crystal & space group & case & method & remark & result \\
\hline
adsorbed Mo monomer on compressively strained Ir(111) (1.5%, biaxial) & - & - & transition-state theory on r2SCAN+rVV10 & not checked against measurements & k_hop per path along the easiest direction (T = 25 °C) 4600 s⁻¹; k_hop per path along the easiest direction (T = 100 °C) 280000 s⁻¹; k_hop per path along the easiest direction (T = 250 °C) 3.1e+07 s⁻¹; k_hop per path along the easiest direction (T = 400 °C) 4.1e+08 s⁻¹ \\
reaction Mo(CH3C(CH2)(CH3)N)* → Mo* + CH3C(CH2)(CH3)N* on Mo/Si-terminated tetragonal MoSi2(110) & - & - & rev-vdW-DF2 & this method missed its lab check; the saddle has no imaginary mode on a rigid slab & activation barrier relative to the adsorbed reactant 1.05 eV \\
reactant complex of the gas-phase ligand exchange Ru(C2H5)Cp(CO)2 + AlH(CH3)2 → RuHCp(CO)2 + Al(C2H5)(CH3)2 & - & singlet state & PBE0-D3(BJ)//ωB97X-D3(BJ) & not checked against measurements & ΔH(298 K) relative to separated reactants -17.5 kJ/mol \\
amorphous HfO2 with 6.7 OH per 100 Å² of surface & - & reaction O-H* + Ru(EtCp)2 → O-Ru(EtCp)* + EtCpH (Ru(EtCp)2 = bis(ethylcyclopentadienyl)ruthenium) at a full inhibitor layer of (dimethylamino)trimethylsilane (bound by SiMe3(NMe2) + H* → SiC3H9* + C2H7N; 2.5 per nm²), less one molecule per cell,, in-plane cell area 1.19 nm² & ωB97M-V//r2SCAN+rVV10 & not checked against measurements; one patch of a glass that a learned potential made & ΔE, separated reactants → adsorbed products 0.96 eV; reaction energy from the separated reactants to the separated products 1.42 eV \\
reaction Rh(acac)(CO)2* + O* → Rh(CO)2* + CH3C(O)2CHC(CH3)O* on Rh(111) & - & acac: acetylacetonate & harmonic transition-state theory on rev-vdW-DF2 & this method missed its lab check on barriers; the saddle is only one stage's, and another may be higher; DFT didn't follow the whole path & log10 of the forward reaction rate per site in s⁻¹ at unit coverages and 200 °C -4.2; log10 of the forward reaction rate per site in s⁻¹ at unit coverages and 300 °C -1.2; log10 of the forward reaction rate per site in s⁻¹ at unit coverages and 400 °C 1.0; log10 of the reverse rate constant in s⁻¹ at 300 °C, per site at unit coverages 8.9 \\
gas-phase dissociation Ru(allyl)Br(CO)2 → RuBr(CO)2 + allyl & - & - & ωB97M-V//ωB97X-D3(BJ) & not checked against measurements & bond cleavage energy at 0 K 2.32 eV \\
am-Ga2O3 & - & Ga atom (bonded to 5 O; 3.72 Å from the defect) at interstitial H (charge -1; as H on metal; nearest metals Ga at 1.6 Å, Ga at 2.0 Å, Ga at 2.7 Å, Ga at 2.8 Å and Ga at 3.2 Å) & HSE06 on r2SCAN geometries & such values missed their lab check; a learned potential made the glass; usually not the lowest form at this charge & gallium-71 quadrupolar coupling C_Q -9.6 MHz \\
[Pt(OH)6]2− in water & - & geometry: octahedral, multiplicity: 1 & B3LYP-D4/C-PCM with 12 explicit outer waters & - & average Pt–OH bond length 2.027 Å; average number of H-bonds donated to outer-shell waters 6; average number of hydrogen bonds accepted from outer-sphere water molecules 11.3 \\
cubic In2O3 & - & Y-on-In substitution, charge +1, spin 1/2, on the In site with 6 O at a mean 2.19 Å, about C2 symmetry, nucleus: O with 4 In at 2.11 to 2.25 Å, 2.9 Å from the atom with the most spin, mean of 2 alike & r2SCAN on HSE06 geometries & - & ¹⁷O quadrupolar coupling constant C_Q -1.87 MHz; net unpaired spin inside the atomic Voronoi polyhedron 0.035 electrons \\
dissociative electron ionisation of an isolated BClBr2 molecule into BClBr⁺, atomic bromine and 2 outgoing electrons & - & - & ωB97M-V//ωB97X-D3(BJ) & not checked against measurements & 0 K thermochemical threshold energy 11.36 eV \\
the reaction MeCpH* → (MeCp)* + H* on Si-terminated PtSi(011) (axes b < a < c) & - & MeCpH: 1-methylcyclopentadiene & rev-vdW-DF2 & this method missed its lab check & activation barrier relative to the adsorbed reactant 1.29 eV; transition-state level on the energy profile, with the gas-phase reactant as zero -0.88 eV \\
the gas-phase reaction LaCl3(PMe3) → LaCl3 + PMe3 & - & - & CCSD(T)//PBE0-D3(BJ) & not checked against measurements & bond strength as the dissociation enthalpy at T = 298 K 118.2 kJ/mol \\
gas-phase ion-pair formation e⁻ + Sn(nBu)Cl2 → SnCl2⁻ + nBu⁺ (rearranged) + e⁻ & - & - & ωB97M-V//ωB97X-D3(BJ) & not checked against measurements & 0 K thermochemical threshold energy 6.26 eV \\
polar orthorhombic Hf0.5Zr0.5O2 (space group 29) with cation-site Gd at 6.25% and compensating O vacancies on 1.56% of the O sublattice & - & (001) film, ε_xx = ε_yy = +3%, single SQS cell (Hf15Zr15Gd2O63) & r2SCAN+rVV10 & - & Born effective charge Z* of Gd (average) 3.99 e; Born effective charge Z* of Hf (average) 5.22 e; Born effective charge Z* of Zr (average) 5.28 e; Born effective charge Z* of O (average) -2.63 e \\
α-quartz SiO2 & #154 & Fe-on-Si substitution, μ_tot(q = 0) = 4 μB, μ_tot(q = -1) = 5 μB, q = -1 in a metastable atomic configuration & DD-r2SCAN & such values missed their lab check & E_em^vert (e⁻ capture, initial q = 0) 6.20 eV; vertical photoionisation energy for electron release from charge state -1 8.66 eV; vertical emission energy for recombination of a valence band hole with the defect in charge state -1 1.92 eV; E_abs for hole photoemission to the valence band from q = 0 (vertical) 4.38 eV \\
amorphous In-Ga mixed oxide with a molar In-to-Ga ratio of 3:1 & - & In atom (bonded to 5 O; 2.52 Å from the defect) at interstitial H (charge -1; as a hydroxyl; nearest metals In at 2.4 Å, In at 2.5 Å, In at 2.6 Å, Ga at 2.9 Å and In at 2.9 Å) & LAK on r2SCAN geometries & such values missed their lab check, which had only other elements; a learned potential made the glass; it may ionize in a larger cell; metals trap two of the electrons, and in HSE06 such forms are almost never as stable as charge +1 & C_Q (e²qQ/h) of ¹¹⁵In -112 MHz \\
silicon monovacancy near the interface of HfO2 with the (001) face of silicon & - & 8.5 Å into the Si from interface 1, the upper (001) face of Si against HfO2, at a site bonded to 4 Si, Fermi level at the VBM of Si, against Si & DFT-r2SCAN & one site in one model; not checked against measurements & ΔH_f (q = +2) 4.28 eV; ΔH_f (q = +1) 3.93 eV; ΔH_f (q = 0) 4.00 eV; ΔH_f (q = -2) 5.24 eV \\
gas-phase reaction BMe3(NH3) → BMe3 + NH3 & - & - & a collision-limit estimate on ωB97M-V//PBE0-D3(BJ) & not checked against measurements & log10 of the upper-bound first-order rate constant (s⁻¹) in the high-pressure limit at 200 °C 12.8 \\
reaction MoO2(acac)* → MoO(acac)* + O* on Mo(321) & - & acac: acetylacetonate & optB88-vdW//rev-vdW-DF2 & the same calculation in rev-vdW-DF2 missed its lab check & activation barrier relative to the adsorbed reactant 0.25 eV \\
amorphous phase of In-Ga-Zn-O with 1:4:1 cation stoichiometry & - & Ga atom (bonded to 4 O at 1.86 to 1.90 Å) (the lower in coupling of 2 such), pristine, quenched model 1 & HSE06 on r2SCAN geometries & such values missed their lab check; a learned potential made the glass & gallium-71 quadrupolar coupling C_Q -9.7 MHz \\
gas-phase dissociative ionization e⁻ + c-C6H12 → C6H11⁺ (SMILES [CH]1CCCCC1) + H + 2 e⁻ & - & parent molecule: cyclohexane & CCSD(T)//ωB97X-D3(BJ) & - & 0 K thermochemical threshold energy 11.31 eV \\
the gas-phase dissociative ionization e⁻ + HfMeF2 → HfMeF⁺ + F + 2 e⁻ & - & - & r2SCAN-D4//ωB97X-D3(BJ) & not checked against measurements & 0 K thermochemical threshold energy 13.78 eV \\
process HCl + Zr(OH)3(OZrF(OH)2) → ZrFCl(OH)2 + Zr(OH)4 in the aqueous phase & - & 1 M undissociated species in pure water, implicit solvent only & r2SCAN-D4/SMD//B3LYP-D4 & checked against only a few measurements & Gibbs free energy of reaction at 25 °C -27.7 kJ/mol \\
gaseous ZrMe & - & name: methylzirconium & binary-encounter-Bethe (BEB) theory on Hartree-Fock orbitals with an ωB97M-V threshold & not checked against measurements; Hartree-Fock's electronic state may differ from DFT's; a ground state's spin is unsure & ionization rate constant K_iz for Maxwellian electrons at T_e = 2 eV 2.3e-15 m³/s; ionization rate constant K_iz for Maxwellian electrons at T_e = 3 eV 9.4e-15 m³/s; ionization rate constant K_iz for Maxwellian electrons at T_e = 5 eV 3.4e-14 m³/s; ionization rate constant K_iz for Maxwellian electrons at T_e = 10 eV 1.1e-13 m³/s \\
HfI4 adsorbed on the clean Cu2O(111) surface & - & 0.81 intact molecules per nm² & RPBE-D3//r2SCAN+rVV10 & not checked against measurements; partly dissociated, with a bond stretched by over 18%; the surface is metastable, as it has a lower form; at best metastable, as a reacted form is lower in r2SCAN+rVV10; a bond of the surface opens & adsorption energy E_ads (negative = exothermic) -4.88 eV \\
the gas-phase reaction WO2F2 → WO2F + F & - & - & RPBE//PBE0-D3(BJ) & - & molar enthalpy of reaction at 298 K 573.1 kJ/mol \\
diamond cubic Si & - & substitutional Mo, charge q = 0, 2S = 2, n_def = 1×10²⁰ cm⁻³ & PBEsol (partly with r2SCAN force constants) + T-matrix and Boltzmann transport & the same calculation in r2SCAN missed its lab check; leaves out scattering by the defect's spin or reorientation; from a small supercell, whose images affect the defect strongly & phonon thermal conductivity k_ph at 300 K for a Casimir length of 20 nm 11.1 W/m-K; phonon thermal conductivity k_ph at 300 K for a Casimir length of 100 nm 19.8 W/m-K; phonon thermal conductivity k_ph at 300 K for a Casimir length of 1000 nm 29.8 W/m-K \\
CuAl & C2/m & 0.2 at.% excess Al, cell with β = 125° & r2SCAN + transition-state theory with r2SCAN vibrations & this method missed its lab check on diffusion in compounds; leaves out a mechanism that could be faster; a lower path may exist & E_a of the net-transport (non-tracer) diffusivity of Al along b at 300 °C 1.57 eV; log₁₀ of the b-axis Al diffusivity for net mass transport (not the tracer diffusivity) in cm²/s at 100 °C -23.6; log₁₀ of the b-axis Al diffusivity for net mass transport (not the tracer diffusivity) in cm²/s at 300 °C -16.1; log₁₀ of the b-axis Al diffusivity for net mass transport (not the tracer diffusivity) in cm²/s at 400 °C -14.1; pre-exponential factor of the net-transport (non-tracer) diffusion coefficient of Al along the b axis 0.005 cm²/s; activation volume for net-transport (non-tracer) diffusion of Al along the b axis -0.20 atomic volumes \\
Si on Ga's site with added H near the interface of amorphous SiO2 on amorphous InGaZnO4 & - & 2.5 Å into the amorphous InGaZnO4 from interface 1 & DFT-r2SCAN & one site in one model; not checked against measurements & H binding energy relative to interstitial H 6.0 Å into a-InGaZnO4, positive if bound, E_F at the VBM of a-InGaZnO4 -0.34 eV; binding energy (positive if bound) relative to interstitial H 6.0 Å into the amorphous InGaZnO4, Fermi level at mid-gap of amorphous InGaZnO4 -0.34 eV; binding energy (positive if bound) relative to interstitial H 6.0 Å into the amorphous InGaZnO4, Fermi level at the CBM of amorphous InGaZnO4 -0.34 eV \\
amorphous TiO2 with 4.1 OH per 100 Å² of surface & - & reaction O-H* + Si(nPr)(OMe)3 → O-Si(nPr)(OMe)2* + MeOH (Si(nPr)(OMe)3 = trimethoxy(propyl)silane), 10 Pa gas pressure, 1.46 nm² cell & transition-state theory on optB88-vdW//r2SCAN+rVV10 & r2SCAN+rVV10 missed its lab check on sticking probabilities; one patch of a glass that a learned potential made; the saddle covers only part of the step; the saddle may be that of another motion; with estimated vibrations & Arrhenius activation energy of the reaction from the adsorbed state at 250 °C 0.59 eV; base-10 logarithm of the unimolecular rate constant from the adsorbed state in s⁻¹ at 250 °C 5.0; log10 of the rate constant of the reverse reaction in s⁻¹ at 250 °C 12.4; log10 of the reaction probability at 250 °C -2.1 \\
α-Al2O3 & #167 & complex formed by a F-on-O substitution and an Al monovacancy, charge 0, spin 1, about C1 symmetry, nucleus: Al with 6 O at 1.82 to 1.99 Å, 1.93 Å from the atom with the most spin & DD-PBE0 on HSE06 geometries & - & ²⁷Al quadrupolar coupling constant 3.23 MHz; net unpaired spin inside the atomic Voronoi polyhedron -0.007 electrons \\
ZnInGaO4 & R3m & Si on O's site, on the 3a site with 1 Zn + 3 In neighbours at a mean 2.13 Å & DD-RSH-CAM & a lower state may be missing; an unsure finite-size correction; the host's gap may be too wide & charge-state transition level (+6/+4) referenced to the VBM 2.25 eV; charge-state transition level (+6/+4) under the CBM 2.22 eV \\